ordered In₀.₇₅Al₀.₂₅Sb [#215] by GGA-PBEsol (remark: doubtful: the gap is so narrow that the bands may be crossed or inverted) => calculated E_g (direct) 0.096 eV
anatase HfO₂ by GGA-PBEsol => calculated E_g (direct) 4.645 eV; vs expt.: HfO2 (phase not stated): smallest direct gap 5.9 eV
BeTe [F-43m] by MS2 => calculated E_g (direct) 4.103 eV; vs expt.: smallest direct gap 4.1 eV (zinc blende, 300 K, optical reflection)
rock-salt LiF, +3% strain applied along the [001] axis by r2SCAN meta-GGA => calculated E_g (direct) 10.45 eV; vs expt.: unstrained LiF (Fm-3m): band gap 13.6 eV (direct)